According to PET-MAD, in a cluster expansion on structures that the potential relaxed and DFT didn't, Hf3Zr3PdBi2 (P-62m) (pair: Hf Zr) (remark: or higher) has a temperature for complete loss of chemical long-range order from an MLIP cluster expansion (CE) of 4000 K.